DFT results

- amorphous SiO2 film surface with an areal OH density of 4.1/nm², MoOCl4 adsorbed on a full inhibitor layer of acetic acid (bound by AcOH + OH* → C2H3O2* + H2O; 3.4 per nm²), supercell area 1.45 nm², p_gas = 10 Pa: transition-state theory on r2SCAN+rVV10 (remark: not checked against measurements; one patch of a glass that a learned potential made; the slab has a lower form; with estimated vibrations) log10 of the equilibrium fractional coverage by the intact molecule at 400 °C, ignoring reactions -6.1